Simulation summary

* amorphous HfO2 surface with an OH density of 6.7 nm⁻², reaction O-H* + Hf(MeCp)2Me2 → O-Hf(MeCp)Me2* + MeCpH (Hf(MeCp)2Me2 = dimethylbis(methylcyclopentadienyl)hafnium) at a full inhibitor layer of acetic acid (bound by AcOH + OH* → C2H3O2* + H2O; 6.7 per nm²), less one molecule per cell,, surface cell area 1.19 nm²: HSE06-D3(BJ)//r2SCAN+rVV10 (remark: not checked against measurements; a surface atom is drawn up, over an unknown barrier; one patch of a glass that a learned potential made) energy change of reaction from isolated reactants to adsorbed products 0.09 eV, reaction energy including product desorption, relative to the separated reactants 0.30 eV
* Li2ZnGe (space group P63/mmc), r2SCAN structure: LAK ballistic conductance per unit area across the (0001) plane 0.0615 ×10¹⁵ S/m², ballistic conductance per unit area across the (10-10) plane 0.169 ×10¹⁵ S/m², ballistic conductance per unit area across the (11-20) plane 0.169 ×10¹⁵ S/m², ballistic conductance per unit area across the (10-11) plane 0.158 ×10¹⁵ S/m²
* bare Cu(100), ordered monolayer of the phosphonic acid C8H19O3P (R-PO(OH)2 → RPO3H* + ½ H2, R = octyl), 5.26 molecules per nm², 2 per cell: rev-vdW-DF2 (remark: a proton has passed between the heads, so the equation gives their average form) number of gauche dihedrals in the tail chains 0 per cell, average number of bonds between adsorbate and surface, N_b 2.5 per molecule, avg. bond length, adsorbate O to substrate Cu 2.03 Å
* elementary step SiF2N(CH3)2* + * → SiFN(CH3)2* + F* on NiSi2(111) with Si termination: RPBE//rev-vdW-DF2 (remark: not checked against measurements) reaction energy relative to isolated adsorbed species, without coadsorbate interactions -0.08 eV
* electron-induced heterolytic cleavage TiCl4(AsH3) → TiCl3(AsH3)⁺ + Cl⁻ in the gas phase: B2GP-PLYP-D3(BJ)//ωB97X-D3(BJ) (remark: not checked against measurements) reaction threshold energy from thermochemistry at 0 K 7.23 eV
* MgO (magnesium monoxide) (space group Fm-3m), vacancy–sodium defect pair (VO–NaMg), charge-state-specific ground-state geometry: r2SCAN meta-GGA (remark: not checked against measurements) acceptor ionization energy (0/-1) 3.75 eV, pressure coefficient of ε(0/-1) − E_V 9 meV/GPa, pressure coefficient of the (0/-1) transition level relative to the conduction band, as depth below the CBM 52 meV/GPa
* SiO2 on Si0.75Ge0.25(110) pseudomorphic to Si, O atom (bonded to 3 Si at 1.77 to 1.81 Å; 1.8 Å from the defect's centre; 3.7 Å into the amorphous SiO2 from the interface) at a Si dangling bond (backed by three O) (charge +1; 4.0 Å into the amorphous SiO2 from the interface) in a stack: HSE06 ΔSCF (remark: atoms' shifts narrowly missed their lab check; one small model of the interface; atoms move off their sites) O 1s core-level shift relative to the same atom in the defect-free structure 2.84 eV
* wurtzite GaN with Sc on 33.3% of the cation sites, (0001) film at -1% biaxial strain, one quasi-random Ga32Sc16N48 cell, single domain: r2SCAN meta-GGA (remark: the same calculation in r2SCAN+rVV10 missed its lab check) d33,f along the film normal 5.05 pm/V
* stack of α-In2Se3 (fourfold side up), α-In2Se3 (fourfold side down) and α-In2Se3 (fourfold side down) (bottom to top) in AcBbA BaAcB AbBcA stacking, stacking written from the bottom layer up, anion sites capitalized: DFT-LDA (remark: not checked against measurements; rough, as the gap is nearly or fully closed) potential step (top vacuum minus bottom vacuum) -675.4 mV, out-of-plane 2D polarization (positive upward) -5.980 pC/m
* aqueous reaction H2O + H16OSi10 (SMILES O[SiH]1[SiH]2[SiH2][SiH]3[SiH2][SiH]([SiH2]2)[SiH2][SiH]1[SiH2]3) → H18O2Si10 (SMILES O[SiH](O)[SiH]1[SiH2][SiH]2[SiH2][SiH2][SiH2][SiH]([SiH2]2)[SiH2]1), solutes in molecular (undissociated) form, 1 M in pure water, implicit solvation only: ωB97M-V/C-PCM//B3LYP-D4 (remark: checked against only a few measurements) free energy of reaction ΔG_r (T = 25 °C) -61.1 kJ mol⁻¹
* arsenic–tin neutral-atom pair in isolation, lowest state found, E(AB) − E(A) − E(B): scalar-relativistic CCSD(T) (remark: not checked against measurements) V(r = 1.4 Å) 30.39 eV, V(r = 1.5 Å) 19.13 eV, V(r = 1.6 Å) 11.52 eV, V(r = 1.8 Å) 2.906 eV, V(r = 2 Å) -0.794 eV, V(r = 2.2 Å) -2.094 eV
* HfSiO4 (hafnium(IV) silicate) (space group I41/amd), phosphorus replacing oxygen (PO): HSE06 hybrid DFT (remark: an unsure finite-size correction; the host's gap may be too narrow; not checked against measurements) (+5/+3) level relative to the valence band maximum 2.86 eV, (+5/+3) level's depth below the conduction band minimum 4.35 eV